{"formula": "tetragonal Fe₈Mn(2 1 1) surface", "sg": "I4/mmm", "xc": "r²SCAN", "surface energy [J/m²]": 2.5}